First-principles data

Compound, Symmetry, Case, experimental value, Functional, Remark, Optical permittivity ε_opt
BaY2ZnO5, "Pnma, no. 62", -, -, HSE06, -, 3.97
BaHo2ZnO5, "Pnma, no. 62", -, -, r²SCAN0, -, 3.83
chalcopyrite cadmium tin phosphide, -, after r2SCAN+rVV10 structural relaxation, "electronic permittivity = 10 (chalcopyrite, 300 K, unpolarized, infrared)", r²SCAN+rVV10 with independent particles and G0W0's gap, -, 10.1
Ba5Nb4O15, "P-3m1, no. 164", -, -, LDA, -, 5.18
perovskite gadolinium scandate, -, -, -, revPBE+D3, -, 4.96
double perovskite barium yttrium tantalate, "Fm-3m, no. 225", at the r2SCAN+D4 geometry, -, r2SCAN, -, 4.26
Cs2W3O9(TeO3), P63, -, -, r²SCANh, -, 3.89
β-Ga2O3, C2/m, -, electronic permittivity = 3.57 (β), r²SCANh, -, 3.60
zinc-blende gallium arsenide, -, r2SCAN-optimized structure, electronic permittivity = 10.9 (300 K), r²SCAN with independent particles and HSE06's gap, -, 10.7
olivine-type lithium magnesium phosphate, -, -, -, r²SCAN0, -, 2.48
seligmannite PbCuAsS3, -, -, -, HSE06, -, 7.30
Ca4GdO(BO3)3, Cm, -, -, PBE0, -, 2.90
HoFeO3, Pnma, on the r2SCAN+D4 structure, -, HSE06, on the structure from r²SCAN+D4, 4.97
BeAlSiO4(OH), P21/c, -, -, HSEsol, -, 2.72
cubic BaZrO3, Pm-3m, -, electronic permittivity = 4, LDA, -, 4.91
phenakite-type lithium molybdate, -, -, -, r²SCAN0, -, 2.65